Simulation summary

formula  system  functional  remark  initial-state chemical shift of the O 1s binding energy from its mean in the defect-free film [eV]  initial-state O 1s core-level binding energy shift relative to the same atom in the defect-free structure [eV]
low-density a-InGaZnO4 (ρ = 5.24 g/cm³)  O atom (bonded to 2 Ga and 1 Zn; 2.83 Å from the defect) at interstitial H (charge -1; as a hydroxyl; nearest metals Zn at 2.4 Å, Zn at 2.4 Å, Ga at 2.7 Å, In at 3.0 Å and Zn at 3.4 Å)  r2SCAN meta-GGA  not checked against measurements; a learned potential made the glass; metals trap two of the electrons, and in HSE06 such forms are almost never as stable as charge +1; includes a lasting rearrangement of the glass; without the cell's charged background, about 0.2 eV higher per unit of positive charge; with the core hole its sign may differ  -0.34  -0.13